Computed values

compound & symmetry & theory & magnetic moment [μB/atom] \\
\hline
Ag2AlBO4 & P-42m & DFT (r2SCAN) & 0.00 \\